formula; symmetry; system; theory; result
Al3Co; P42/mnm, no. 136; neutral Al_Co center, calculated in a cell of 32 atoms; DFT-HSE06; density of states within about 0.4 eV of the Fermi level 0.282 states/eV per atom
Mn2ZrLiSe6; P-3m1, no. 164; neutral v_Se center (next to 3 Mn), relative to the pure elements, supercell of 30 atoms; rVV10; formation energy 1.46 eV
Cu2HfSe3; C2/m; (110) surface, 3.7 Å film; MACE-MPA-0 (machine-learned potential); surface energy 0.34 J/m2
(010) AlGa2B2P5 surface; Cm, no. 8; 7.1 Å thick film; MS1; electron affinity 4.34 eV
CaNb2O6; C2/m; (010) surface, 7.6 Å film; DFT-HSE06; ionization potential 7.63 eV
Al5GaN6; P3m1, no. 156; neutral Al_Ga center, calculated in a cell of 48 atoms; DFT-HSE06; "calculated widest gap near the Fermi level 5.114 eV; calculated gap between filled and empty levels 5.114 eV"
(0001) CmCl3 surface; P63/m, no. 176; 4.1 Å thick film; HISS; largest spin moment on one atom 6.730 μB
(0001) Al2ScSi2 surface; P-3m1, no. 164; 6.2 Å thick film; SevenNet-l3i5 (machine-learned potential); surface energy 0.87 J/m2